First-principles data

Formula & Space group & Theory & Largest atomic moment [μB] & Magnetisation [T] & Lead of parallel spins over the best other order [meV per magnetic atom] & experiment \\
\hline
NaV4O8 & Cm, no. 8 & r2SCAN+U & 1.37 & 0.40 & 4 & - \\
CoF3 & Pnma, no. 62 & r2SCAN+U & 3.10 & 0.00 & -138 & CoF3 (R-3c): ordered moment 4.4 μB (for Co, 4.2 K) \\
Cu2HfO4 & P21 & r2SCAN & 0.60 & 0.00 & -44 & - \\
marcasite-type NiSe2 & Pnnm, no. 58 & r2SCAN+rVV10 & 1.15 & 0.00 & -140.9 & - \\